MACE-MPA-0 (machine-learned potential) run on MnGa12(001) surface (space group Im-3, #204), 3.7-Å-thick slab finished: surface energy γ = 0.62 J m-2
SevenNet-0 (machine-learned potential) run on MgRuIn2(110) surface (space group Cmcm, #63), 9.7-Å-thick slab finished: surface energy γ = 0.84 J m-2
r²SCAN run on SrSnTeO6(11-20) surface (space group P312, #149), 8.0-Å-thick slab finished: surface energy γ = 1.37 J m-2
r2SCAN+rVV10 run on Hf2Ni3CuAl2 (space group P3m1), (11-20) surface, 8.2 Å film finished: surface energy γ = 2.49 J m-2
LDA (VWN) run on Ag5Sn(100) surface (space group Cmmm, #65), 4.2-Å-thick slab (remark: doubtful: it includes the strain energy of another functional's geometry) finished: surface energy γ = 1.12 J m-2
GGA-PBEsol run on AuRhO2(10-10) surface (space group P6_3/mmc, #194), 10.6-Å-thick slab finished: surface energy γ = 1.15 J m-2
r2SCAN+SOC run on La3PdGa3Ge2(10-10) surface (space group P-62m, #189), 12.5-Å-thick slab (remark: doubtful: it includes the strain energy of another functional's geometry) finished: surface energy γ = 0.84 J m-2
HSE run on TiNi4Cu3(100) surface (space group I4/mmm, #139), 9.1-Å-thick slab (remark: doubtful: it includes the strain energy of another functional's geometry) finished: surface energy γ = 1.93 J m-2
EAM (force field) run on Fe5Pt3Pd2 (space group P4/mmm), (101) surface, 10.6 Å film finished: surface energy γ = 2.41 J m-2
HSEsol run on Ba2As(100) surface (space group I4/mmm, #139), 12.3-Å-thick slab (remark: doubtful: it includes the strain energy of another functional's geometry) finished: surface energy γ = 0.42 J m-2
DFT-LDA run on ordered GaP0.5Sb0.5(010) surface (space group C2/m, #12), 3.7-Å-thick slab (remark: doubtful: it includes the strain energy of another functional's geometry) finished: surface energy γ = 0.64 J m-2
r2SCAN+D3(BJ)-ATM run on TiNbCAs(11-20) surface (space group P-3m1, #164), 8.1-Å-thick slab finished: surface energy γ = 2.57 J m-2
GGA-PBEsol run on Y4CoAg(100) surface (space group C2/c, #15), 4.1-Å-thick slab finished: surface energy γ = 1.37 J m-2
PET-OMat-S (machine-learned potential) run on ordered Ti2CS0.5Se0.5(11-20) surface (space group P-6m2, #187), 4.8-Å-thick slab finished: surface energy γ = 1.97 J m-2
DFT-LDA run on Ca4Rh2Zn3(100) surface (space group C2/m, #12), 14.5-Å-thick slab (remark: doubtful: it includes the strain energy of another functional's geometry) finished: surface energy γ = 0.79 J m-2
DFT-LDA run on AuZn2Ga (space group P4/mmm), (110) surface, 4.9 Å film (remark: doubtful: it includes the strain energy of another functional's geometry) finished: surface energy γ = 0.73 J m-2
DFT-LDA run on zinc telluride(10-10) surface (space group P6_3mc, #186), 7.4-Å-thick slab (remark: doubtful: it includes the strain energy of another functional's geometry) finished: surface energy γ = 0.43 J m-2; vs observed: ZnTe (F-43m): surface energy = 0.56 J/m² ((110) face, fracture energy, fracture experiments)
MS2 run on ramsdellite-type titanium dioxide(100) surface, 14.1-Å-thick slab (remark: doubtful: it includes the strain energy of another functional's geometry) finished: surface energy γ = 0.75 J m-2; vs observed: TiO2 (rutile, P42/mnm): mean surface energy = 2.2 J/m² (calorimetry)
HSEsol run on Mg2Au4AgAl(11-20) surface (space group R-3m, #166), 6.8-Å-thick slab (remark: doubtful: it includes the strain energy of another functional's geometry) finished: surface energy γ = 1.05 J m-2
HISS run on NiAgCu4 (space group P-3m1), (10-10) surface, 9.0 Å film (remark: doubtful: it includes the strain energy of another functional's geometry) finished: surface energy γ = 0.99 J m-2
r²SCAN run on roterbärite (CuPdBiSe3), (010) face, 7.9-Å-thick slab finished: surface energy γ = 0.55 J m-2
HSE run on ScZr2In3(100) surface (space group Cmmm, #65), 13.2-Å-thick slab (remark: doubtful: it includes the strain energy of another functional's geometry) finished: surface energy γ = 1.26 J m-2
DFT-LDA run on TiIn(110) surface (space group Pmma, #51), 10.2-Å-thick slab (remark: doubtful: it includes the strain energy of another functional's geometry) finished: surface energy γ = 1.56 J m-2
GGA-PBEsol run on Pt3Al(311) surface (space group Pm-3m, #221), 4.7-Å-thick slab finished: surface energy γ = 2.17 J m-2
HSE run on ZnVO3 (space group Pnma), (001) surface, 10.1 Å film (remark: doubtful: it includes the strain energy of another functional's geometry) finished: surface energy γ = 1.12 J m-2
WC run on L10 FeNi(110) surface, 7.0-Å-thick slab finished: surface energy γ = 3.07 J m-2
OFR2 run on Mg2Au3Bi (space group P4/mmm), (101) surface, 12.7 Å film (remark: doubtful: it includes the strain energy of another functional's geometry) finished: surface energy γ = 0.92 J m-2
PET-OMat-S (machine-learned potential) run on tetragonal triuranium silicide(101) surface, 4.8-Å-thick slab finished: surface energy γ = 1.52 J m-2
HSE run on BaMnFeAs2(100) surface (space group I-4m2, #119), 5.9-Å-thick slab (remark: doubtful: it includes the strain energy of another functional's geometry) finished: surface energy γ = 0.99 J m-2
r2SCAN+rVV10 run on fluorite-type PtSn2(311) surface (space group Fm-3m, #225), 7.8-Å-thick slab finished: surface energy γ = 0.98 J m-2
GGA-PBEsol run on Ca2Cu3Zn(10-10) surface (space group P6_3/mmc, #194), 4.6-Å-thick slab finished: surface energy γ = 0.78 J m-2
r2SCAN+SOC run on Sc2SbS(11-20) surface (space group R3m, #160), 5.6-Å-thick slab finished: surface energy γ = 1.01 J m-2